DFT results

## w-AlN, B–N complex (B_Al–N_i), charge +1, spin 1, about Cs symmetry, nucleus: N with 4 Al at 1.84 to 1.87 Å, 2.64 Å from the atom with the most spin
DD-PBE0 on HSE06 geometries results
remark: the ground state is unsure
¹⁴N Fermi contact hyperfine constant: 3.13 MHz
¹⁴N anisotropic hyperfine constant b (A∥ = a + 2b): 1.16 MHz
quadrupolar coupling constant C_Q for nitrogen-14: -0.40 MHz
Voronoi spin population of the atom: 0.042 electrons

## hexagonal GaN, Fe–Zn complex (Fe_Ga–Zn_Ga), charge 0, spin 2, about C1 symmetry, nucleus: N with 1 Fe at 1.95 Å and 3 Ga at 1.95 to 1.97 Å, 1.95 Å from the atom with the most spin
r2SCAN on HSE06 geometries results
remark: in a test radical the isotropic part was over 25% off the all-electron value
¹⁴N Fermi contact hyperfine constant: 8.49 MHz
¹⁴N anisotropic hyperfine constant b (A∥ = a + 2b): 1.54 MHz